DFT results

## KGd(CO3)2 (space group C2/c)
r2SCAN+rVV10 results
volume per atom: 13.1 Å^3/atom

## MgAs2 (space group I4122), Ti substitutional on As
the study of a defect (r2SCAN, against HSE06's band edges) results
defect formation energy at mid-gap under the most favorable growth conditions: 3.42 eV

## NiGaSn (space group F-43m), (100) surface plane, without spin polarization
r2SCAN+rVV10 results
workfunction: 4.40 eV

## Zr3TlC (space group Pm-3m)
DFT-r2SCAN results
bulk modulus K: 140 GPa

## Be2SnGeP4 (space group I-4)
DFT-r2SCAN results
volume per atom: 18.7 Å^3/atom

## CsNbN2 (space group Fd-3m)
DFT-HSE06 results
calculated band gap E_g: 2.57 eV

## Li2CuO2 (space group Immm), (011) surface plane
DFT-r2SCAN results
r²SCAN adsorption energy E_ads of molecularly adsorbed H2: -0.09 eV

## MnCo3Ga2 (space group P4/nmm)
DFT-r2SCAN results
calculated band gap E_g: 0.00 eV

## Sr2ZnGa7 (space group P-4m2)
r2SCAN+rVV10 results
net magnetization: 0.00 Bohr magnetons per atom

## K2HfBr6 (space group Fm-3m)
r2SCAN+rVV10 results
net magnetization: 0.00 Bohr magnetons per atom

## Hf2SnC MAX phase (space group P63/mmc), (0001) surface
DFT-r2SCAN results
r²SCAN adsorption energy E_ads of molecularly adsorbed H2O: -0.85 eV

## ScHf3N4 (space group Cmmm)
DFT-r2SCAN results
net magnetization: 0.00 Bohr magnetons per atom